rhombohedral ScInGa₂O₆ in R3
functional: GGA-PBEsol
ΔE_mix vs. R3 ScIn₃O₆ and R3 ScGa₃O₆: 7.411 meV/atom